Calculated properties

Calculations on the O_i–F_i center in diamond cubic Si (charge 0, spin 1/2, about Cs symmetry, nucleus: F with 1 Si at 1.63 Å, part of the defect, 2.4 Å from the atom with the most spin) with DD-PBE0 on HSE06 geometries (remark: this charge is never the stable one) yield an a_iso(¹⁹F) of 218 MHz, an anisotropic ¹⁹F hyperfine constant b (A∥ = a + 2b) of 29.3 MHz and a net spin within the atom's Voronoi cell of 0.029 electrons.

With vdW-DF2, we obtain for WO2Cl2 on the bare copper (111) surface (coverage 1.14 per nm², reacted: split into WO2Cl (on Cu) and Cl (on Cu), 1 W-Cl bond opened) (remark: the same calculation in r2SCAN+rVV10 missed its lab check; other products may be lower) an energy of reactive adsorption from the gas phase, negative for exothermic adsorption of -0.60 eV.

With ωB97M-V//ωB97X-D3(BJ), we obtain for the gas-phase dissociation (SiCl3)2O⁻ → SiCl3OSiCl2 + Cl⁻ (parent molecule: hexachlorodisiloxane) (remark: not checked against measurements) a fragmentation energy at 0 K of 2.04 eV.

Calculations on the conversion of adsorbed CH3C(CH2)CH2 and adsorbed oxygen into adsorbed CH3C(CH)CH2 and adsorbed OH on Mo(110) with harmonic transition-state theory on r2SCAN+rVV10//rev-vdW-DF2 (remark: the same calculation in rev-vdW-DF2 missed its lab check on barriers) yield a log10 of the forward reaction rate per site in s⁻¹ at unit coverages and 200 °C of -1.0, a log10 of the forward reaction rate per site in s⁻¹ at unit coverages and 300 °C of 1.5, a log10 of the forward reaction rate per site in s⁻¹ at unit coverages and 400 °C of 3.2 and a lg(k_rev/s⁻¹) at 300 °C, site-normalised, unit coverages of 8.0.